First-principles data

scheelite SrWO₄ (I4₁/a); r²SCAN+rVV10; electron effective mass: 3.13 m_e
cassiterite (SnO₂); GLLB-SC; electron effective mass: 0.25 m_e [expt.: electron mass 0.24 m_e (rutile)]
B₃N₂P (I4̄m2); AM05; electron effective mass: 0.41 m_e
TiCoAs (F4̄3m), with the lattice vectors of TiCoSb; PBEsol; electron effective mass: 3.08 m_e
hexagonal Na₃Sb (P6₃/mmc), ε_biax = -2% in the (0001) plane; PBEsol; electron effective mass: 0.07 m_e
tetragonal BaO₂ (I4/mmm); WC; electron effective mass: 0.56 m_e
GaP, ε_biax = +1.6% in the (001) plane; PBE; electron effective mass: 0.33 m_e [expt.: unstrained GaP (F-43m): electron mass 0.35 m_e (298 K)]
wurtzite ZnO (P63mc), +3.6% biaxial strain in the (0001) plane, other dimensions held; PBEsol; electron effective mass: 0.11 m_e [expt.: unstrained ZnO (wurtzite, P63mc): electron mass 0.28 m_e (isotropic)]
zinc-blende CdTe (F-43m), -0.5% biaxial strain in the (110) plane; r²SCAN+D4; electron effective mass: 0.09 m_e [expt.: unstrained CdTe (F-43m): electron mass 0.0963 m_e (polaron mass, at resonance energy 1.28 meV, cyclotron resonance)]
hexagonal Li₃P, ε_biax = +1% in the (112̄0) plane; WC; electron effective mass: 0.29 m_e
MgCN₂ (R3̄m), (0001) biaxial strain, ε∥ = +2.4%, ε⊥ = 0; PBE; electron effective mass: 0.92 m_e
α-LiFeO2-type LiInO₂, ε_biax = +1% in the (001) plane; PBEsol; electron effective mass: 0.29 m_e